BaMnGaF7 (No. 15) / r2SCAN+U / average volume of barium atoms by Bader partitioning: 23.3 Å3 / average volume of manganese atoms by Bader partitioning: 10.1 Å3 / average volume of gallium atoms by Bader partitioning: 6.4 Å3 / average volume of fluorine atoms by Bader partitioning: 13.4 Å3
Ca5In (No. 12) / r²SCAN / average volume of calcium atoms by Bader partitioning: 30.2 Å3 / average volume of indium atoms by Bader partitioning: 64.2 Å3
La5IrGe2 (Pbam) / r²SCAN / average volume of lanthanum atoms by Bader partitioning: 25.5 Å3 / average volume of iridium atoms by Bader partitioning: 35.4 Å3 / average volume of germanium atoms by Bader partitioning: 35.9 Å3
TaPt9Sn2 (No. 123) / r²SCAN / average volume of tantalum atoms by Bader partitioning: 11.5 Å3 / average volume of platinum atoms by Bader partitioning: 17.1 Å3 / average volume of tin atoms by Bader partitioning: 14.0 Å3
NaLiPaTe3 (No. 63) / r2SCAN+rVV10 / average volume of sodium atoms by Bader partitioning: 11.2 Å3 / average volume of lithium atoms by Bader partitioning: 3.7 Å3 / average volume of protactinium atoms by Bader partitioning: 23.5 Å3 / average volume of tellurium atoms by Bader partitioning: 48.8 Å3
Bi4I (No. 12) / r2SCAN+rVV10 / average volume of bismuth atoms by Bader partitioning: 35.3 Å3 / average volume of iodine atoms by Bader partitioning: 44.9 Å3
Mn2Rh3In (No. 65) / r²SCAN / average volume of manganese atoms by Bader partitioning: 10.8 Å3 / average volume of rhodium atoms by Bader partitioning: 17.9 Å3 / average volume of indium atoms by Bader partitioning: 14.2 Å3
Cs5TaS4Br2 (No. 38) / r2SCAN+rVV10 / average volume of cesium atoms by Bader partitioning: 39.5 Å3 / average volume of tantalum atoms by Bader partitioning: 15.0 Å3 / average volume of sulfur atoms by Bader partitioning: 39.6 Å3 / average volume of bromine atoms by Bader partitioning: 44.6 Å3
HgFeCl14 (No. 5) / r2SCAN+rVV10 / average volume of mercury atoms by Bader partitioning: 24.1 Å3 / average volume of iron atoms by Bader partitioning: 11.0 Å3 / average volume of chlorine atoms by Bader partitioning: 29.5 Å3
Ni2VTeSe2 (No. 11) / r2SCAN+rVV10 / average volume of nickel atoms by Bader partitioning: 12.1 Å3 / average volume of vanadium atoms by Bader partitioning: 10.2 Å3 / average volume of tellurium atoms by Bader partitioning: 29.5 Å3 / average volume of selenium atoms by Bader partitioning: 28.5 Å3
SrNi3Ga2 (P6/mmm) / r²SCAN / average volume of strontium atoms by Bader partitioning: 17.3 Å3 / average volume of nickel atoms by Bader partitioning: 15.6 Å3 / average volume of gallium atoms by Bader partitioning: 14.8 Å3
CaAuZn5 (Pnma) / r²SCAN / average volume of calcium atoms by Bader partitioning: 13.3 Å3 / average volume of gold atoms by Bader partitioning: 24.9 Å3 / average volume of zinc atoms by Bader partitioning: 15.3 Å3
Y2Ga (No. 62) / r²SCAN / average volume of yttrium atoms by Bader partitioning: 20.5 Å3 / average volume of gallium atoms by Bader partitioning: 39.2 Å3
La2Pt6BSb (No. 8) / r²SCAN / average volume of lanthanum atoms by Bader partitioning: 20.7 Å3 / average volume of platinum atoms by Bader partitioning: 21.8 Å3 / average volume of boron atoms by Bader partitioning: 7.1 Å3 / average volume of antimony atoms by Bader partitioning: 18.5 Å3
K3Th2NpN6 (C2/m) / r²SCAN / average volume of potassium atoms by Bader partitioning: 20.4 Å3 / average volume of thorium atoms by Bader partitioning: 20.1 Å3 / average volume of neptunium atoms by Bader partitioning: 14.9 Å3 / average volume of nitrogen atoms by Bader partitioning: 17.2 Å3
Li2BaSi (No. 59) / r²SCAN / average volume of lithium atoms by Bader partitioning: 4.1 Å3 / average volume of barium atoms by Bader partitioning: 33.5 Å3 / average volume of silicon atoms by Bader partitioning: 57.2 Å3
UAm3O7 (No. 63) / r2SCAN+U / average volume of uranium atoms by Bader partitioning: 15.9 Å3 / average volume of americium atoms by Bader partitioning: 17.9 Å3 / average volume of oxygen atoms by Bader partitioning: 13.8 Å3
YSc4As5 (No. 71) / r²SCAN / average volume of yttrium atoms by Bader partitioning: 14.8 Å3 / average volume of scandium atoms by Bader partitioning: 11.3 Å3 / average volume of arsenic atoms by Bader partitioning: 30.8 Å3
Pd6Ga2B (No. 225) / r²SCAN / average volume of palladium atoms by Bader partitioning: 16.0 Å3 / average volume of gallium atoms by Bader partitioning: 13.2 Å3 / average volume of boron atoms by Bader partitioning: 5.3 Å3
TlCm5Se8 (No. 82) / r2SCAN+rVV10 / average volume of thallium atoms by Bader partitioning: 24.7 Å3 / average Bader volume of Cm: 20.0 Å3 / average volume of selenium atoms by Bader partitioning: 28.3 Å3
NiPdGaAl (P4mm) / r²SCAN / average volume of nickel atoms by Bader partitioning: 15.1 Å3 / average volume of palladium atoms by Bader partitioning: 18.8 Å3 / average volume of gallium atoms by Bader partitioning: 12.3 Å3 / average volume of aluminum atoms by Bader partitioning: 6.2 Å3
Mg8CoSn2 (No. 12) / r²SCAN / average volume of magnesium atoms by Bader partitioning: 8.4 Å3 / average volume of cobalt atoms by Bader partitioning: 59.0 Å3 / average volume of tin atoms by Bader partitioning: 54.1 Å3
YCo2Zn4 (No. 139) / r²SCAN / average volume of yttrium atoms by Bader partitioning: 14.6 Å3 / average volume of cobalt atoms by Bader partitioning: 14.0 Å3 / average volume of zinc atoms by Bader partitioning: 15.0 Å3
Fr2S2 (No. 71) / r2SCAN+rVV10 / average volume of francium atoms by Bader partitioning: 44.5 Å3 / average volume of sulfur atoms by Bader partitioning: 35.2 Å3